First-principles data

titanium aluminide (P4/mmm), sulfur interstitial, most favorable position, S surrounded by 4 Ti and 2 Al atoms, with respect to S in gaseous S2 / r²SCAN (remark: not checked against measurements; run without spin, though r2SCAN would give the crystal moments) / solution energy (without zero-point energy): -0.18 eV / solution energy (with zero-point energy): -0.13 eV
tungsten carbide (P-6m2), copper at the tungsten position / r²SCAN (remark: not checked against measurements) / solution energy (against bulk Cu and bulk W): 4.64 eV
titanium disilicide (Fddd), tantalum at the titanium position, rich limits from the elemental reference phases or the onset of spontaneous vacancy formation, neglecting secondary compound phases / RPBE on r2SCAN geometries (remark: not checked against measurements) / solution energy (Ti-rich, Ta from bulk Ta): 0.12 eV / solution energy (Si-rich, Ta from bulk Ta): -1.43 eV
organosilicate glass (SiCOH) with two methyl groups to three Si (modelled as Si27C18O45H54), one Xe atom, at one cell's lowest site, centred 3.21 Å from the nearest atom of the undisturbed glass, closest contact Xe to H 3.30 Å / PBE0-D3(BJ) on r2SCAN+rVV10 geometries (remark: not checked against measurements; the glass is a bond-switching model) / solution energy (from the free gas, negative if bound): -0.33 eV
an extra Ta atom in amorphous TaN, relaxed from the largest voids, mean over sites / RPBE on r2SCAN geometries (remark: not checked against measurements; a learned potential made the glass) / solution energy (against bulk Ta): 0.55 eV
interstitial Cu in a bond-switching model of normal-density amorphous SiO2, q = +1, midgap Fermi level, mean over the most stable site in each supercell / r²SCAN (remark: not checked against measurements; the glass is a bond-switching model) / solution energy (against bulk Cu): 2.12 eV / solution energy (against a free Cu atom): -1.78 eV
titanium nitride (Fm-3m), iron at the nitrogen position / PBEsol on r2SCAN geometries (remark: not checked against measurements) / solution energy (against bulk Fe and N2): 6.60 eV
an extra Ca atom in organosilicate glass (SiCOH) with one methyl group to three Si, charge +1, Fermi level at mid-gap, mean over cells' lowest sites / DD-PBE0 on r2SCAN geometries (remark: not checked against measurements; the glass is a bond-switching model) / solution energy (against a free Ca atom): -2.36 eV
Ga2O3 in non-crystalline form, one He atom, lowest-energy interstitial site of one cell, centre 2.43 Å from the nearest pristine host atom, shortest contact with the host He···O 2.50 Å / r2SCAN on r2SCAN+rVV10 geometries (remark: not checked against measurements; a learned potential made the glass) / solution energy (from the free gas, negative if bound): 0.17 eV
VN (P-6m2), interstitial Co / optB86b-vdW on r2SCAN geometries (remark: not checked against measurements) / solution energy (against bulk Co): 7.10 eV
Cu interstitial in a-HfO2, total cell charge 0, mean over cells of the lowest-energy site / r²SCAN (remark: not checked against measurements; a learned potential made the glass; charge or spin leaves the guest in some cells; the glass settled further in some cells) / solution energy (against bulk Cu): 2.45 eV / solution energy (against a free Cu atom): -1.44 eV
pentatitanium trisilicide (P63/mcm), silver at the silicon position, rich limits from the elemental reference phases or the onset of spontaneous vacancy formation, neglecting secondary compound phases / optB86b-vdW on r2SCAN geometries (remark: not checked against measurements) / solution energy (Ti-rich, Ag from bulk Ag): 0.75 eV / solution energy (Si-rich, Ag from bulk Ag): 2.82 eV